Calculated properties

## Ca5Ga (space group P4/mmm, no. 123)
r2SCAN results
(ρλ)_c: 16.86 10⁻¹⁶ Ω m²

## In2PtAg (space group P4/mmm, no. 123)
r2SCAN results
(ρλ)_c: 11.58 10⁻¹⁶ Ω m²